Computed values

(2×1)-reconstructed Si(100) surface with each dimer atom capped by a single H, band of the skeletal bend at C bonded to two C and O (mixed with the rock of CH3 bonded to C; the 3rd highest in wavenumber of 4 such; 2 modes per cell) at the reacting site after the step Si-H* + Ir(acac)3 → Si-Ir(acac)2* + Hacac, 1.2 nm² per periodic cell by rev-vdW-DF2 (remark: the product may have lower forms) -> intensity-weighted harmonic frequency ΣI_iω_i/ΣI_i 529 cm-1
Ru(0001) with hcp-site O at one-quarter-monolayer coverage in a (2×2) arrangement, band of the C-H stretch of CH3 bonded to N (the 4th highest in wavenumber of 4 such; one mode per cell) at the reacting site after the step Hf(NMe2)4 → Hf(NMe2)3* + NMe2*, 1.0 nm² per periodic cell by rev-vdW-DF2 (remark: such values missed their lab check in r2SCAN+rVV10; the product may have lower forms) -> wave number (harmonic) 2634 cm-1
α-cristobalite SiO2(101) with a single-silanol density of 4.9 nm⁻², band of the bend of OH bonded to Ru and Si (one mode per cell) at the reacting site before the step O-Ru(C5H5)* + H2O → O-Ru(OH)* + CpH (earlier: RuCp2 binds at O-H and loses Cp as CpH), 1.6 nm² per periodic cell by r2SCAN+rVV10 (remark: such values missed their lab check in r2SCAN+rVV10) -> wave number (harmonic) 972 cm-1
pristine Rh(111), band of the antisymmetric Rh-N stretch of N bonded to two C and two Rh (mixed with the skeletal bend at N bonded to two C and two Rh; one mode per cell) at the reacting site before the step NMe2* + H* → HNMe2 (earlier: HNMe2 dissociates at a bond to H), 1.0 nm² per periodic cell by rev-vdW-DF2 (remark: such values missed their lab check in r2SCAN+rVV10) -> wave number (harmonic) 428 cm-1
ferroelectric orthorhombic hafnia, O-site C next to Hf-site Si, charge +1, at a 4-fold site of O, C1 symmetry, local vibrational mode: the highest of 4, an asymmetric O-C-Si stretch by RPBE at r2SCAN's lattice (remark: its lab check passed, but had no case like this) -> wave number within the harmonic approximation 982 cm-1
4H-silicon carbide in P6_3mc, C-site Cl next to an interstitial O atom, 4H polytype, charge +1, Cs symmetry, local vibrational mode: the only one, an asymmetric Si-O-Si stretch by PBEsol at r2SCAN's lattice (remark: the structure may be metastable in r2SCAN; may depend on the cell's size and k-points) -> wave number within the harmonic approximation 1053 cm-1
Mo(110)-(2×1)-O with O in threefold hollows at half-monolayer coverage, band of the antisymmetric Mo-N stretch of NH2 bonded to two Mo (one mode per cell) at the reacting site after the step NH3 → NH2* + H* (NH3 dissociates at a bond to H), 1.1 nm² per periodic cell by DFT-PBEsol (remark: such values missed their lab check in r2SCAN+rVV10; the product may have lower forms) -> wave number (harmonic) 378 cm-1
hydroxylated α-Al2O3(0001) surface with 15.3 bridging OH groups per nm², band of the O-H stretch of hydrogen-bonded OH bonded to two Al (2 modes per cell) at the reacting site before the step O-H* + (O)2HfCl2* → (O)3HfCl* + HCl (earlier: HfCl4 binds at O-H and loses Cl as HCl, then the grafted group loses Cl as HCl to another O-H), 1.4 nm² per periodic cell by r2SCAN+rVV10 (remark: such values missed their lab check in r2SCAN+rVV10) -> intensity-weighted harmonic frequency ΣI_iω_i/ΣI_i 3604 cm-1, harmonic freq. (deuterated, H → D) 2625 cm-1
molybdenite (molybdenum disulphide) in P6_3/mmc, S-site O next to Mo-site Ti, 2H polytype, at the measured lattice, charge -1, Cs symmetry, local vibrational mode: the 2nd highest of 3 by DFT-HSE06 (remark: may lie within the host's longitudinal optical band) -> wave number within the harmonic approximation 498 cm-1
(10-10) surface of β-Si3N4 bearing 4.5 NH2 and 4.5 NH per square nanometer, band of the symmetric N-H stretch of hydrogen-bonded NH2 bonded to Si (4 modes per cell) at the reacting site before the step N-H* + Hf(NMe2)4 → N-Hf(NMe2)3* + HNMe2, 1.3 nm² per periodic cell by rev-vdW-DF2 (remark: such values missed their lab check in r2SCAN+rVV10) -> intensity-weighted harmonic frequency ΣI_iω_i/ΣI_i 3304 cm-1
otherwise H-terminated Ge(110), band of the Ge-H stretch of GeH bonded to three Ge (one mode per cell) beside the reacting site before the step SiH2Cl2(g) → SiHCl2* + H* (at two bonded surface atoms (bare Ge and bare Ge)), 1.4 nm² per periodic cell by r2SCAN+rVV10 -> wave number (harmonic) 2020 cm-1, anharmonic wavenumber ν̃_anh (Morse approximation) 1939 cm-1, harmonic freq. (deuterated, H → D) 1438 cm-1
wurtzite gallium nitride in P6_3mc, Ga-site Li next to Ga-site Sc, charge -2, Cs symmetry, local vibrational mode: the 4th highest of 9, in a phonon gap by DFT-r2SCAN (remark: its lab check passed, but had no case like this) -> wave number within the harmonic approximation 519 cm-1
pristine Cu(100), band of the antisymmetric Si-C stretch of CH3 bonded to Si (mixed with the rock of CH3 bonded to Si; 2 modes per cell) at the reacting site after the step SiMe3(NMe2) → SiMe3* + NMe2*, 1.0 nm² per periodic cell by DFT-PBEsol (remark: such values missed their lab check in r2SCAN+rVV10; the product may have lower forms) -> intensity-weighted harmonic frequency ΣI_iω_i/ΣI_i 645 cm-1
NH2/H-terminated AlN(10-10) (one NH2 on each surface Al, one H on each surface N), band of the scissor of NH2 bonded to Hf (mixed with the scissor of NH2 bonded to Al; 3 modes per cell) at the reacting site before the step N-H* + N-Hf(NH2)3* → (N)2Hf(NH2)2* + NH3 (earlier: HfCl4 binds at N-H and loses Cl as HCl, then NH3 replaces the grafted group's Cl with NH2, releasing HCl (three times)), 0.9 nm² per periodic cell by r2SCAN+rVV10 -> intensity-weighted harmonic frequency ΣI_iω_i/ΣI_i 1543 cm-1, harmonic freq. (deuterated, H → D) 1144 cm-1
pristine Ir(111), band of the C-H stretch of CH bonded to two C, Ir and Pt (2 modes per cell) at the reacting site after the step Pt(MeCp)Me3 → C9H15Pt* + H* (Pt(MeCp)Me3 dissociates at a C-H bond of the ring's methyl), 1.0 nm² per periodic cell by rev-vdW-DF2 (remark: such values missed their lab check in r2SCAN+rVV10; the product may have lower forms) -> intensity-weighted harmonic frequency ΣI_iω_i/ΣI_i 3080 cm-1
hexagonal lanthana, native O interstitial, charge 0, at a 6-fold site of O, Ci but nearly C2h symmetry, local vibrational mode: the only one, mainly a stretch of O-O by RPBE at r2SCAN's lattice (remark: its lab check passed, but had no case like this) -> wave number within the harmonic approximation 894 cm-1